DFT results

r2SCAN+rVV10 gives the band of the symmetric N-H stretch of weakly hydrogen-bonded NH2 bonded to Si (2 modes per cell) at the reacting site after the step N-H* + SiPh(OMe)3 → N-SiPh(OMe)2* + MeOH on NH$_2$/NH-terminated β-Si$_3$N$_4$(0001) (6.0 NH$_2$ nm⁻², 6.0 NH nm⁻²) (cell covering 1.5 square nanometres) (remark: the product may have lower forms) a mean bond length ⟨r⟩ of the stretching bonds of 1.014 angstrom, a bond-projected interatomic force constant in Cartesian coordinates of 41.2 eV/Å² and a hydrogen-bond length from H to N or O of 2.36 angstrom. rev-vdW-DF2 predicts that the reaction 5 Ti(CH3)2Cp2(g) + 9 SiH2I2(g) → Ti5Si3(s) + 10 CpH(g) + 6 SiHI3(g) + 5 C2H4(g) + 6 H2(g) (remark: this method missed its lab check, putting depositions too far uphill) has an electronic energy change of the reaction, ΔE of 7.60 eV, a reaction free energy at 200 °C with each gas at 1 bar of -1.68 eV, a reaction free energy at 300 °C with each gas at 1 bar of -3.46 eV and a reaction free energy at 400 °C with each gas at 1 bar of -5.22 eV. RPBE ΔSCF on r2SCAN+rVV10 geometries predicts that a C atom (in C4H12NSi; bonded to 3 H and C; one of 2 alike) of the adsorbed product of the step N-H* + SiH2(NEt2)2 → N-SiH2(NEt2)* + HNEt2 on NH-terminated TiN(111) (1 ML of NH on the sites of the next N layer) (adsorbed at a surface density of 1.08 × 10¹⁴ per cm²) (remark: not checked against measurements; an idealized termination; the product may have lower forms; the hole is probably overscreened in this small cell; a charge-transfer final state, so the main line may lie higher) has a core-level C 1s binding-energy shift (relative to C bonded to 3 H and C in gaseous SiH2(NEt2)2, after adding the adsorbate-free surface's work function) of -1.58 eV. HSE06 on r2SCAN geometries predicts that an O atom (bonded to 1 In, 1 Ga and 1 Zn at 1.87 to 2.12 Å) in a-In–Ga–Zn–O with cation ratio In:Ga:Zn = 2:1:3 (pristine, quenched model 4) (remark: such values missed their lab check; a learned potential made the glass) has a ¹⁷O quadrupolar coupling constant C_Q of 5.98 MHz. one-shot HSE06 on r2SCAN+rVV10 orbitals and geometries gives a freestanding Hf$_{0.5}$Zr$_{0.5}$O$_2$ membrane with (100) faces and 6 cation layers, derived from the polar oIII polymorph (Pca2_1) (polar axis c, Hf and Zr in alternate planes, 1×2 cell, bare, doped with 1 Ta for Hf and 1 N for O per 51 Å² cell, dopants in the second cation layer at the face with the lower vacuum level before doping) (remark: the same calculation in r2SCAN+rVV10 missed its lab check; the doped film is only metastable; the doped film is only metastable with the dopants in the middle) a Ta dopant segregation energy from the center of the film (negative favors segregation) of -0.187 eV per Ta. ωB97X-D3(BJ) gives gaseous W(CO)4(thf)⁺ (doublet, cation of: tetracarbonyl(tetrahydrofuran)tungsten) a largest C–W–O bond angle of 137 °. optB88-vdW//rev-vdW-DF2 predicts that the reaction SiHCl2* → SiCl2* + H* on Rh(100) (remark: the same calculation in rev-vdW-DF2 missed its lab check; the saddle is mainly another motion than the bond's breaking) has an E$_a$ from the adsorbed reactant of 0.11 eV. r2SCAN on r2SCAN+rVV10 geometries gives a C atom (bonded to 2 H, O and C) of intact adsorbed EtOH on non-crystalline Ta$_2$O$_5$ carrying 4.7 OH per nm² of surface (adsorbed at a surface density of 0.79 × 10¹⁴ per cm²) (remark: one small patch, and a learned potential made the glass; the surface is metastable, as it has a lower form) a net Bader charge of the carbon atom in the ground state of 0.42 e, a Q$_{Bader}$ of C (final state, incl. core-hole charge) of -0.61 e and a number of electrons gained by the adsorbate on core-hole formation from Bader analysis, which overestimates the charge transfer of 0.14. HSE predicts that a N–S defect pair ($\mathrm{N_{O}}$–$\mathrm{S_{O}}$) in alpha-quartz SiO$_2$ (P3$_2$21) (charge 0, spin 1/2, about C1 symmetry, nucleus: Si with 2 O at 1.61 to 1.62 Å, 1 N at 1.68 Å and 1 S at 2.09 Å, 1.68 Å from the atom with the most spin) has a Voronoi spin population of the atom of -0.003 electrons, an atomic s spin population ρ$_s$ (PAW sphere) of -0.004 electrons, a p-orbital spin population in the atom's PAW sphere of -0.009 electrons and an atomic d spin population ρ$_d$ (PAW sphere) of 0.007 electrons. r²SCAN gives an In atom (bonded to 6 O at 2.09 to 2.36 Å) in a-In–Ga–Zn–O with cation ratio In:Ga:Zn = 3:2:1 (pristine, quenched model 4) (remark: such values missed their lab check, which had only other elements; a learned potential made the glass) a quadrupole coupling constant C_Q of ¹¹⁵In of 318 MHz and an asymmetry η$_Q$ of the quadrupole coupling tensor of 0.48. PBEsol on r2SCAN geometries predicts that Bi migration by the vacancy mechanism in Nb4N3 (I4/mmm) (on Nb's site, paired with a vacancy of Nb) (remark: not checked against measurements; activation energies built on it missed their lab check) has a migration energy in the (001) plane of 4.96 eV, an upper bound on the 3D migration barrier of 5.52 eV and a highest transition-state energy among the impurity hops, referenced to the ground-state impurity–vacancy complex of 4.31 eV. harmonic transition-state theory on optB88-vdW//rev-vdW-DF2 gives the reaction AlH$_2$Br* → AlHBr* + H* on Al-terminated D023-ZrAl$_3$(110) (remark: the same calculation in rev-vdW-DF2 missed its lab check on barriers) a log10(k$_1$/s⁻¹), forward step, T = 200 °C of 9.8, a log10(k$_1$/s⁻¹), forward step, T = 300 °C of 10.5, a log10(k$_1$/s⁻¹), forward step, T = 400 °C of 10.9, a log10 of the site-normalized backward rate constant in s⁻¹ at unit coverages, 300 °C of 11.9 and a log10 of the fraction of gas-phase collisions with the surface that lead to reaction at 300 °C of 0.0.